First-principles data

Crystal & Case & Functional & Remark & C_Q(¹⁷O) [MHz] & Electric field gradient asymmetry parameter \\
\hline
InGaZnO$_4$ (amorphous, quench rate = 270 K/ps) & O atom (neighbours Ga at 1.88 Å (which has 4 O), Ga at 1.89 Å (4 O), Ga at 2.01 Å (4 O); 2.16 Å from the defect) at an O vacancy holding one H (charge +1; as H on metal; the missing O was bonded to 2 In and 2 Ga; nearest metals Ga at 1.8 Å, In at 2.1 Å, Ga at 2.3 Å, In at 2.5 Å and In at 3.6 Å) & HSE06 on r2SCAN geometries & such values missed their lab check; a learned potential made the glass & 5.88 & 0.37 \\